DFT-PBEsol gives KCO2H [Cmcm] an electron effective mass of 2.02 m_0.

DFT-HSE06 predicts that MgCd2Hg2Te5 [I-4m2] has a calculated energy band gap of 1.01 eV.

PET-OMat-S (machine-learned potential) gives Ag2Ga2SSe3 [P1] a mean atomic volume of 24.8 Å^3/atom.

DFT (LDA) predicts that Cs4Ag2PAs [Amm2] has an electron effective mass of 0.30 m_0.

DFT-PBEsol predicts that Sn2GeTeSe3 [P1] (P1 configuration, 42% heteroatomic pairs) has a mean atomic volume of 26.6 Å^3/atom.

rVV10 predicts that MnCoSe2 [P-4m2] (remark: doubtful) has a N(E) within ~0.2 eV of EF of 0.981 states/eV per atom, an average Fermi velocity of 1.780 10⁵ m/s, a spin polarisation in the vicinity of the Fermi level of -1.66 %, a Hill shear modulus of 19.40 GPa, an E_Hill of 48.68 GPa and a stiffness matrix element C11 of 85.73 GPa.

mBEEF gives YTlB2O6 [R-3] a mean atomic volume of 11.8 Å^3/atom.

DFT-HSE06 gives FePt3Ni2 [P-1] (C2/m configuration) a N(E) within ~0.4 eV of EF of 0.345 states/eV per atom, a spin polarisation in the vicinity of the Fermi level of -27.65 % and a maximum local spin moment of 3.518 μB.

PET-OMat-S (machine-learned potential) gives In2Ga3Al3As8 [P3m1] (biaxial ε∥ = -2.4%, (10-10) plane) a mean atomic volume of 24.3 Å^3/atom.

DFT-HSE06 gives CaNiF6 [R-3] (biaxial ε∥ = +3.6%, (11-20) plane) (remark: doubtful: two programs disagree under PBEsol) an optical reflectivity at a wavelength of 589 nm of 5.741 % and a refractive index at 589 nm of 1.630.

B1WC gives SnSeO [P31] (-0.5% biaxial strain in the (0001) plane) a calculated energy band gap of 2.04 eV.

BEEF-vdW predicts that CrNi2Al3 [P4/mmm] (-1% biaxial strain in the (001) plane) (remark: not the ground state) has a magnetization M of 0.00 μB/atom.